Task: estimate the DFT (r2SCAN) result for O at an interstitial site in amorphous Ga-Zn oxide (Ga:Zn = 1:2 at. ratio) (peroxide-type site, coordination in charge state 0: O_a (Ga 1.89 Å, Zn 1.98 Å), O_b (Zn 1.96 Å, Zn 1.98 Å)) (remark: a learned potential made the glass; not checked against measurements, and a related check on crystals missed; a single hole may be bound too weakly; one site in one model).
Answer: effective correlation energy U 0.11 eV